Q: What does PET-MAD-S 1.6 (machine-learned potential) give for the tantalum niobium vanadium carbide TaNbV2C3 [R3m]?
A: The bulk modulus B is 218 GPa.

Task: estimate the DFT (PBEsol) result for Al4 N2 P1 Sb1 [Cm].
Answer: bulk modulus B 108 GPa